Calculated properties

Os on Si's site in alpha-quartz SiO2 (space group P3221) (net spin 3 μB at charge -1 and 2 μB at charge -2, in a metastable form at charge -1) was studied in DD-r2SCAN (remark: one vibration describes it poorly; such values missed their lab check), where its dimensionless Huang–Rhys coupling constant S for the defect relaxing in charge state -1 from its charge -2 geometry equals 110, its ħω_eff, charge state q = -1, along the -1/-2 configuration coordinate equals 30 meV, its dimensionless Huang–Rhys coupling constant S for the defect relaxing in charge state -2 from its charge -1 geometry equals 23, its ħω_eff, charge state q = -2, along the -1/-2 configuration coordinate equals 29 meV and its emission FWHM at 0 K for hole capture in charge state -2 equals 0.53 eV.
Within r2SCAN+rVV10, the etch step (*Si)SiF3 + HF(g) → *SiH + SiF4(g) (HF breaking the last Si-Si back bond) on mono-H-terminated Si(111), one H per top-layer Si (periodic surface cell, 1.15 nm² in area) is found to have a silicon-fluorine distance in the transition-state geometry, for the bond that forms of 1.86 Å, a silicon-hydrogen distance in the transition-state geometry, for the bond that forms of 1.80 Å, a fluorine-hydrogen distance in the transition-state geometry, for the bond that breaks of 1.20 Å, a r‡(Si-Si), bond cleaved in the reaction of 2.58 Å and an ω_imag at the TS, lower bound on its absolute value of 967 cm⁻¹.
the reaction C2H4* → 2 CH2* on Si-terminated MnP-type RhSi(011) (axes b < a < c) was studied in rev-vdW-DF2 (remark: this method missed its lab check), where its ETS − EIS, with the adsorbed reactant as initial state equals 1.67 eV and its transition-state energy relative to the gas-phase reactant equals 0.63 eV.
Within DD-RSH-CAM, an interstitial magnesium atom (Mgᵢ) in HfZrO₄ (space group Cmmm) (remark: this charge state isn't settled) is found to have a Mg–O nearest-neighbour bond length for charge +2 of 1.89 Å, a Mg–O nearest-neighbour bond length for charge +1 of 1.89 Å and a Mg–O nearest-neighbour bond length for charge -1 of 1.88 Å.